Task: estimate the HSE06 hybrid DFT result for SrSnZnSb2 [Cmc21].
Answer: electronic density of states near the Fermi level (within about 0.4 eV) 0.094 states/eV per atom

Q: What does HSE06 hybrid DFT give for NbWMo2Se8 (niobium tungsten molybdenum selenide) [Imm2, no. 44] (remark: doubtful: the cell's symmetry or starting geometry may have kept it from a lower structure)?
A: The electronic density of states near the Fermi level (within about 0.4 eV) is 0.192 states/eV per atom.

Q: What does r2SCAN meta-GGA give for neutral antisite C on the S sublattice (next to 6 Ti) in Ti3ZrC2S2 [P3m1, no. 156] (supercell of 32 atoms)?
A: The electronic density of states near the Fermi level (within about 0.4 eV) is 0.312 states/eV per atom.

Q: What does r2SCAN meta-GGA give for Sr2Cu7AgAs4 [C2/m] (close pair)?
A: The electronic density of states near the Fermi level (within about 0.4 eV) is 0.223 states/eV per atom and the pair interaction energy (negative = attractive) is 0.019 eV.

Task: estimate the PBEsol+D3(BJ) result for neutral antisite La on the Ca sublattice in Ca2LaSe3 (calcium lanthanum selenide) [P-3m1, no. 164] (supercell of 24 atoms).
Answer: electronic density of states near the Fermi level (within about 0.4 eV) 0.320 states/eV per atom

Q: What does r2SCAN+rVV10 give for NbFeS5 (niobium iron sulfide) [P21/m, no. 11]?
A: The electronic density of states near the Fermi level (within about 0.4 eV) is 0.301 states/eV per atom, the spin polarization around the Fermi energy is -51.89 % and the maximum atom-resolved spin moment is 1.557 μ_B.

Q: What does HISS give for Y5RhAu4 intermetallic [P4/mmm, no. 123]?
A: The electronic density of states near the Fermi level (within about 0.4 eV) is 0.476 states/eV per atom.

Q: What does HISS give for CuMn2Ge2 (copper manganese germanide) [Pmma, no. 51]?
A: The electronic density of states near the Fermi level (within about 0.4 eV) is 0.253 states/eV per atom, the spin polarization around the Fermi energy is 1.24 % and the maximum atom-resolved spin moment is 3.904 μ_B.

Q: What does r2SCAN+SOC give for neutral antisite Ge on the As sublattice (5-fold site) in Ir4La2GeAs3 [P-4m2, no. 115] (supercell of 30 atoms)?
A: The electronic density of states near the Fermi level (within about 0.4 eV) is 0.484 states/eV per atom.

Q: What does r2SCAN meta-GGA give for Pd2PtSn4 [C2/m]?
A: The electronic density of states near the Fermi level (within about 0.4 eV) is 0.330 states/eV per atom.

Task: estimate the r2SCAN meta-GGA result for Ge replacing S in famatinite (Cu3SbS4) (1 in every 16 substituted).
Answer: electronic density of states near the Fermi level (within about 0.4 eV) 0.310 states/eV per atom

Q: What does N12 give for a neutral Pd vacancy in CaY2Pd intermetallic [P4/mmm, no. 123] (supercell of 32 atoms)?
A: The electronic density of states near the Fermi level (within about 0.4 eV) is 1.204 states/eV per atom.

Q: What does HSE12 give for La3Zn8GaIn3 intermetallic [P-1, no. 2] (dopant pair: middle)?
A: The electronic density of states near the Fermi level (within about 0.4 eV) is 0.311 states/eV per atom.

Q: What does r2SCAN meta-GGA give for the (11-20) surface of ScS [P63/mmc] (5.4 Å film)?
A: The electronic density of states near the Fermi level (within about 0.4 eV) is 0.529 states/eV per atom.

Q: What does GGA-PBEsol give for Pd3Cu [Pm-3m]?
A: The electronic density of states near the Fermi level (within about 0.4 eV) is 0.947 states/eV per atom.

Q: What does mBEEF give for In replacing Au in YAu2 intermetallic [I4/mmm, no. 139] (1 in every 18 substituted)?
A: The electronic density of states near the Fermi level (within about 0.4 eV) is 0.334 states/eV per atom.